Compound	Space group	Functional	Remark	Formation energy [eV/atom]	expt.
NbSeTe	P1	r2SCAN+D3(BJ)	doubtful: it includes the strain energy of another functional's geometry	-0.72	-
CdFe₃N₄	Pc	MACE-MPA-0 (machine-learned potential)	-	0.16	-
Sr₂Cu₂SiGe₅	Amm2	GGA-PBEsol	-	-0.38	-
Ni3Au3Ga2	Pmmm	MACE-MPA-0 (machine-learned potential)	-	-0.15	-
In3Ga2P2As3	Cm	GGA-PBEsol	-	-0.24	-
Ga₃Al₅PAs₇	R3m	r²SCAN	-	-0.58	-
Na₃AlF₆ (sodium hexafluoroaluminate)	I4/mmm	DFT-LDA	doubtful: it includes the strain energy of another functional's geometry	-3.17	Na3AlF6 (P21/c): formation enthalpy = -3301.2 kJ/mol
V₃Ag	Pm3̄m	GGA-PBEsol	-	0.33	-
LiTaRhTl	F4̄3m	HSE	-	-0.25	-
Ti6Ge2Pt	P-62m	SCAN	doubtful: it includes the strain energy of another functional's geometry	-0.76	-
Ti₂SSe₃	Pmm2	r2SCAN+rVV10	-	-1.23	-
Pb₂Hg₂S₃Se	R3m	PBEsol+D3	doubtful: it includes the strain energy of another functional's geometry	-0.51	-
ScHfMn4	P4/mmm	PET-OMat-S (machine-learned potential)	-	-0.01	-
Ru₂RhNi₂Co₅	R3̄m	GGA-PBEsol	-	0.26	-
Tl₂SnF₂Cl₄	C2/m	vdW-DF-cx	doubtful: it includes the strain energy of another functional's geometry	-1.60	-
EuMg₂	P6/mmm	MACE-MPA-0 (machine-learned potential)	doubtful: it relaxed to a cell whose proportions differ from the given one's by over 8%	-0.05	-
Ta₂RuGe₂	P4/mbm	r2SCAN+SOC	-	-0.24	-
TlPbBr₃	Pm3̄m	LAK	doubtful: it includes the strain energy of another functional's geometry	-1.16	-
MnRh₄CuGa₂	P4/mmm	GGA-PBEsol	-	-0.44	-
Ni₄AgSn₂Sb	I4/mmm	r²SCAN	-	0.25	-
Ag₂Cu₅	I4/mmm	mBEEF	doubtful: it includes the strain energy of another functional's geometry	0.06	-
Y₂Ni₂Al	Immm	MACE-MPA-0 (machine-learned potential)	-	-0.55	-
Zr₂WTi₂C₅	R3̄m	r2SCAN+SOC	doubtful: it includes the strain energy of another functional's geometry	-0.80	-
ZnCrSi₄O₁₀	P4/ncc	vdW-DF-cx	doubtful: it includes the strain energy of another functional's geometry	-2.39	-
InAlO₃	Pm3̄m	SevenNet-0 (machine-learned potential)	-	-1.89	-
HfTaSi₂C₄	P3m1	GGA-PBEsol	-	-0.03	-
BaSrMnO₄	I4mm	r²SCAN	-	-2.71	-
CdHfO₃ (cadmium hafnate)	R3̄	r²SCAN	-	-2.84	-
Pb₂CdBeS₄	P3m1	HSE	-	-0.52	-
FeIn₂S₄ (iron indium sulfide)	I4̄	MACE-MPA-0 (machine-learned potential)	-	-0.46	-
Si₂H₂Cl₄	P2₁/c	DFT-LDA	doubtful: it includes the strain energy of another functional's geometry	-0.86	-
Ba₂MgZnAs₄	I4̄m2	WC	doubtful: it includes the strain energy of another functional's geometry	-0.84	-